| crystal | case | theory | remark | polar displacement of the metals along the metal-oxygen chain axis [Å] |
|---|---|---|---|---|
| single layer of NbOI2-type NbOCl2 | biaxial strain ε = +1%, relaxation started from a polar configuration | r2SCAN | the same calculation in r2SCAN+rVV10 missed its lab check | 0.164 |
| single-layer NbOI2 with the NbOI2 structure | at -2% strain along the metal-oxygen chain axis with the other axis held, relaxed from a polar start | r2SCAN | the same calculation in r2SCAN+rVV10 missed its lab check; it has no polar well | 0.001 |
| an NbOI2-type monolayer of NbOBr2 | at +4% strain along the halogen-bridged axis with the other axis held, relaxed from a polar start | PBEsol | the same calculation in r2SCAN+rVV10 missed its lab check | 0.096 |